DFT results

Formula  System  Theory  Remark  ΔH(298 K) relative to separated reactants [kJ/mol]
the reactant complex of the gas-phase protolysis Sc(Me-amd)Cp2 + CH3OH → Sc(CH3O)Cp2 + HMe-amd  singlet; HMe-amd: N,N'-dimethylacetamidine, Me-amd: N,N'-dimethylacetamidinate  ωB97M-V//ωB97X-D3(BJ)  not checked against measurements  -27.1
pre-reaction complex of the gas-phase protolysis W(OH)₂Br₃ + H₂O → W(OH)₃Br₂ + HBr  spin multiplicity 2  PW6B95-D3(BJ)//ωB97X-D3(BJ)  not checked against measurements; strong spin-orbit coupling is left out  -67.5
reactant complex of the gas-phase abstraction Co(acac)2 + OH → Co(CH3C(O)CHC(CH2)O)(acac) + H2O  quintet; acac: acetylacetonate  PW6B95-D3(BJ)//ωB97X-D3(BJ)  not checked against measurements  -63.4
the product complex of the gas-phase abstraction CrO2Cl2 + SiH3 → CrO2Cl + SiH3Cl  doublet  PW6B95-D3(BJ)//ωB97X-D3(BJ)  not checked against measurements  -254.0
the reactant complex of the gas-phase protolysis MoOCl3 + HCOOH → MoO(HCOO)Cl2 + HCl  doublet  r2SCAN-D4//ωB97X-D3(BJ)  not checked against measurements  -88.4
reactant complex (RC) for the ligand-exchange reaction Hf(CH₃)₃Cl + Al(CH₃)₃ → Hf(CH₃)₄ + Al(CH₃)₂Cl in the gas phase  calculated as a singlet  ωB97M-V//ωB97X-D3(BJ)  not checked against measurements  -72.0
pre-reaction complex of the gas-phase protolysis Ti(CH₃O)₃Cl + CH₃OH → Ti(CH₃O)₄ + HCl  calculated as a singlet  ωB97M-V//ωB97X-D3(BJ)  not checked against measurements  -44.4
reactant complex of the gas-phase ligand exchange CuI + Al(N(CH3)2)3 → Cu(N(CH3)2) + Al(N(CH3)2)2I  calculated as a singlet  PBE0-D3(BJ)//ωB97X-D3(BJ)  not checked against measurements  -156.9